DFT results

At the DFT (LDA) level, tetragonal BaLaTi2N5 (barium lanthanum titanium nitride) (P4/mmm) shows a DOS within ~0.2 eV of EF of 0.621 states/eV per atom.
According to DFT-HSE06, orthorhombic InAl3As3P (Amm2) (+4.5% shear deformation between [100] and [001]) has a calculated bandgap of 1.63 eV.
According to DFT-HSE06, monoclinic AgCuZn4 intermetallic (C2/m) (remark: doubtful: it relaxed to a cell whose proportions differ from the given one's by over 8%) has a calculated bandgap of 0.00 eV.
According to GW (G0W0 from HSE06), orthorhombic Ca3YNP2 (Immm) (+1.5% uniaxial deformation along [001]) has a calculated minimum direct band gap of 1.979 eV.
At the MACE-MPA-0 (machine-learned potential) level, tetragonal Ca2Pd3AgIn4 intermetallic (P-4m2) shows an average volume per atom of 23.2 Å³ per atom.
At the HSE06+D3 level, monoclinic C2H4N2Se2 (P21/c) (in the unit cell of C2H4N2S2) shows a mean nearest-neighbor separation of 1.206 Å and an average distance from the Se site to its first coordination shell of 1.796 Å.
At the TASK level, cubic silicon(IV) chloride (SiCl4) (I-43m) shows a directional harmonic mean hole mass ⟨1/mh*⟩⁻¹ of 3.271 m₀ and a median ħω of optical transitions of 12.82 eV.
At the PET-OMAD-S (machine-learned potential) level, tetragonal Sr2AgPd3Al4 intermetallic (P-4m2) shows an average volume per atom of 20.0 Å³ per atom.
According to DFT-PBEsol, monoclinic LaAlTiO5 (lanthanum aluminum titanium oxide) (C2/c) (-3% equibiaxial strain in (001)) (remark: doubtful) has an effective mass of electrons of 3.37 m₀.
According to BEEF-vdW, monoclinic Mo3Nb7 intermetallic (C2/m) has a DOS within ~0.2 eV of EF of 0.941 states/eV per atom.
At the DFT-HSE06 level, trigonal BaHfP2O8 (P-3m1) shows a calculated minimum direct band gap of 6.388 eV and a median ħω of optical transitions of 13.30 eV.
According to mBEEF, Pd9InPb2 (P-3m1) has a DOS within ~0.4 eV of EF of 0.647 states/eV per atom.
At the DFT-PBEsol level, ZrMn6AlIn3Sn2 (P-6m2) (spins ferromagnetic) shows a magnetization M of 0.94 μ_B/atom.
At the DFT (LDA) level, tetragonal Ti2CrIr2NiAl2 (P-4m2) shows an E_f of -0.74 eV atom⁻¹.
According to DFT-r2SCAN, Cu2HgGeTe4 (C2) has an average volume per atom of 28.8 Å³ per atom.
According to MACE-MPA-0 (machine-learned potential), Fe5Mn3 (I4/mmm) has an average volume per atom of 11.2 Å³ per atom.